Q: What does r2SCAN+rVV10 give for ZnSe6 in C2?
A: The volumetric mass density is 5.26 g cm⁻³ and the cohesion energy is 2.71 eV atom⁻¹.

Task: estimate the r2SCAN+rVV10 result for Ga₂Sb₂Te₅ in R3m, No. 160.
Answer: volumetric mass density 5.89 g cm⁻³ and cohesion energy 2.93 eV atom⁻¹

Task: estimate the r2SCAN+rVV10 result for LaBi₃S₆ in P2₁/m, No. 11.
Answer: volumetric mass density 6.13 g cm⁻³, formation energy with respect to competing phases 3 meV/atom and cohesion energy 4.01 eV atom⁻¹

Task: estimate the r2SCAN meta-GGA result for TbRhO₃ in Pnma, No. 62.
Answer: volumetric mass density 8.98 g cm⁻³ and formation energy with respect to competing phases -57 meV/atom

Q: What does r2SCAN+rVV10 give for LiLaSiS₄ in I4̄, No. 82?
A: The volumetric mass density is 3.32 g cm⁻³ and the cohesion energy is 4.89 eV atom⁻¹.

Task: estimate the r2SCAN meta-GGA result for PrRuGe in P4/nmm, No. 129.
Answer: volumetric mass density 8.09 g cm⁻³, formation energy with respect to competing phases -33 meV/atom and N(EF) 0.75 per eV per atom

Q: What does r2SCAN meta-GGA give for YH3 in P63/mmc?
A: The volumetric mass density is 3.97 g cm⁻³, the formation energy with respect to competing phases is 8 meV/atom, the cohesion energy is 3.49 eV atom⁻¹ and the N(EF) is 0.02 per eV per atom.
Measurements on YH3 (hexagonal close-packed) find a density of 3.946 g/cm³ (X-ray density).

Task: estimate the r2SCAN meta-GGA result for ThZn₂Al₂ in I4/mmm, No. 139.
Answer: volumetric mass density 7.30 g cm⁻³, formation energy with respect to competing phases -63 meV/atom, cohesion energy 3.65 eV atom⁻¹ and N(EF) 0.30 per eV per atom

Q: What does r2SCAN meta-GGA give for La7Pd3 in P63mc?
A: The volumetric mass density is 6.96 g cm⁻³, the formation energy with respect to competing phases is -16 meV/atom, the cohesion energy is 4.52 eV atom⁻¹ and the N(EF) is 1.04 per eV per atom.

Task: estimate the DFT (PBE) result for Zr₄PdAl in I422, No. 97.
Answer: volumetric mass density 6.70 g cm⁻³, formation energy with respect to competing phases 37 meV/atom, cohesion energy 5.72 eV atom⁻¹ and N(EF) 1.15 per eV per atom

Q: What does r2SCAN meta-GGA give for NiCu₃Be₄ in Im3̄m, No. 229?
A: The volumetric mass density is 6.34 g cm⁻³, the formation energy with respect to competing phases is 16 meV/atom, the cohesion energy is 4.13 eV atom⁻¹ and the N(EF) is 0.32 per eV per atom.

Task: estimate the r2SCAN+rVV10 result for Li₃AcBi₂ in P3̄m1, No. 164.
Answer: volumetric mass density 7.18 g cm⁻³, formation energy with respect to competing phases -32 meV/atom and cohesion energy 3.17 eV atom⁻¹

Task: estimate the r2SCAN+rVV10 result for NaSnS in P-3m1.
Answer: volumetric mass density 3.33 g cm⁻³, formation energy with respect to competing phases 80 meV/atom and cohesion energy 3.34 eV atom⁻¹

Task: estimate the r2SCAN meta-GGA result for Li₄Ti₁₁B₆O₁₂ in C2/m, No. 12.
Answer: volumetric mass density 4.60 g cm⁻³, formation energy with respect to competing phases 26 meV/atom, cohesion energy 6.26 eV atom⁻¹ and N(EF) 0.21 per eV per atom

Task: estimate the DFT (PBEsol) result for Zr4CN3 in R-3m.
Answer: volumetric mass density 7.22 g cm⁻³ and N(EF) 0.30 per eV per atom

Q: What does r2SCAN meta-GGA give for RaIF in P4/nmm, No. 129?
A: The volumetric mass density is 6.55 g cm⁻³, the formation energy with respect to competing phases is -70 meV/atom and the cohesion energy is 4.34 eV atom⁻¹.

Task: estimate the r2SCAN meta-GGA result for Li₂CuGe₂ in I4₁/amd, No. 141.
Answer: volumetric mass density 4.96 g cm⁻³, formation energy with respect to competing phases -27 meV/atom, cohesion energy 3.25 eV atom⁻¹ and N(EF) 0.23 per eV per atom

Q: What does r2SCAN+rVV10 give for Cs₂SnGe₃O₉ in P6₃/m, No. 176?
A: The volumetric mass density is 5.17 g cm⁻³, the formation energy with respect to competing phases is -36 meV/atom and the cohesion energy is 4.85 eV atom⁻¹.

Q: What does r2SCAN+rVV10 give for zinc-blende LiI in F-43m?
A: The volumetric mass density is 3.46 g cm⁻³, the formation energy with respect to competing phases is -936 meV/atom and the cohesion energy is 2.90 eV atom⁻¹.
When LiI (Fm-3m) is measured, the density is 4.08 g/cm³ (298 K, Eu-activated) and the cohesive energy is 128.5 kcal/mol.

Task: estimate the r2SCAN meta-GGA result for Sn₂Sb₁₂P₇ in P3̄, No. 147.
Answer: volumetric mass density 5.08 g cm⁻³, cohesion energy 2.78 eV atom⁻¹ and N(EF) 0.369 per eV per atom

Task: estimate the r2SCAN+U result for LiMnF₄ in P2₁/c, No. 14.
Answer: volumetric mass density 3.50 g cm⁻³

Task: estimate the r2SCAN+rVV10 result for Pt₂InSe₃ in P3̄m1, No. 164.
Answer: volumetric mass density 9.73 g cm⁻³, formation energy with respect to competing phases 8 meV/atom, cohesion energy 4.34 eV atom⁻¹ and N(EF) 0.26 per eV per atom

Task: estimate the r2SCAN meta-GGA result for ThPd3 in Pm-3m.
Answer: volumetric mass density 12.38 g cm⁻³, cohesion energy 5.47 eV atom⁻¹ and N(EF) 0.384 per eV per atom

Task: estimate the r2SCAN+rVV10 result for TlPo₂ in I4/mmm, No. 139.
Answer: volumetric mass density 8.64 g cm⁻³, formation energy with respect to competing phases 61 meV/atom, cohesion energy 2.50 eV atom⁻¹ and N(EF) 0.37 per eV per atom

Q: What does r2SCAN meta-GGA give for PdAg₄AlO₂ in P3̄m1, No. 164?
A: The volumetric mass density is 8.99 g cm⁻³, the formation energy with respect to competing phases is 34 meV/atom, the cohesion energy is 4.20 eV atom⁻¹ and the N(EF) is 0.20 per eV per atom.

Q: What does r2SCAN meta-GGA give for Na2Pb2O3 in C2?
A: The volumetric mass density is 6.62 g cm⁻³ and the cohesion energy is 3.67 eV atom⁻¹.

Task: estimate the r2SCAN meta-GGA result for Ca5ZnTi6O18 in P3.
Answer: volumetric mass density 4.17 g cm⁻³, formation energy with respect to competing phases 32 meV/atom and cohesion energy 6.32 eV atom⁻¹

Task: estimate the r2SCAN+rVV10 result for Lu2Cd3Sn3 in R-3m.
Answer: volumetric mass density 9.44 g cm⁻³, formation energy with respect to competing phases 56 meV/atom, cohesion energy 3.30 eV atom⁻¹ and N(EF) 0.41 per eV per atom

Task: estimate the r2SCAN+rVV10 result for K₂I₃Br in C2/m, No. 12.
Answer: volumetric mass density 3.76 g cm⁻³ and cohesion energy 2.45 eV atom⁻¹

Task: estimate the r2SCAN+rVV10 result for La₃InB in Pm3̄m, No. 221.
Answer: volumetric mass density 5.98 g cm⁻³, formation energy with respect to competing phases 215 meV/atom, cohesion energy 4.59 eV atom⁻¹ and N(EF) 1.03 per eV per atom

Q: What does r2SCAN meta-GGA give for CsKMg₂F₆ in Pm3̄m, No. 221?
A: The volumetric mass density is 4.05 g cm⁻³, the formation energy with respect to competing phases is 32 meV/atom and the cohesion energy is 4.53 eV atom⁻¹.

Task: estimate the r2SCAN meta-GGA result for CaZnSn in P6₃mc, No. 186.
Answer: volumetric mass density 5.26 g cm⁻³, formation energy with respect to competing phases -56 meV/atom, cohesion energy 2.86 eV atom⁻¹ and N(EF) 0.09 per eV per atom